r2SCAN+SOC predicts that the Cd_Au defect in TiAu2 (#139) (sublattice concentration 1/18) has a DOS within ~0.4 eV of EF of 0.541 states/eV per atom, a total magnetization of the cell of 5.371 μ_B, a largest atomic spin magnetic moment of 0.521 μ_B and a maximum absolute site-resolved orbital moment m_orb of 0.052 μ_B.